## Ga1 In1 S1 Se1 (P3m1), freestanding sheet, 1 ML
HSE06@PBE results
electron affinity: 4.2 eV